Computed values

Q: What does DFT (PBEsol) give for the neutral tellurium vacancy (site 2 of 3) in a sheet of S1 Sb6 Te8 (30-atom supercell, referenced to the pure elements)?
A: The formation energy is 1.60 eV.

Q: What does MACE-MPA-0 (machine-learned potential) give for a neutral Ti-on-Al antisite (site 2 of 2) in TiMnIr2Co2Al2 (space group P-4m2) (32-atom cell, from the pure elements)?
A: The formation energy is 0.41 eV.

Q: What does r2SCAN+D3(BJ) give for a neutral Cu-on-Sc antisite (9-fold site) in Sc2Cu2Si3 (space group P21/m) (28-atom cell, from the pure elements)?
A: The formation energy is 3.59 eV.

Q: What does r2SCAN+rVV10 give for a neutral manganese-on-indium antisite defect in In1 Mn2 O6 Ta1 (space group R3, rhombohedral) (40-atom supercell, referenced to the pure elements) (remark: doubtful: the run may have ended in a false, metastable or unconverged electronic or spin state)?
A: The formation energy is -0.17 eV.